DFT results

RPBE gives the (010) surface plane of AlAsInP (Cc, no. 9) (8.2 Å thick film) an electron affinity of 3.75 eV.
SevenNet-0 (machine-learned potential) gives β-N4Sn3 (P6_3/m, no. 176) a formation energy of 0.24 eV/atom.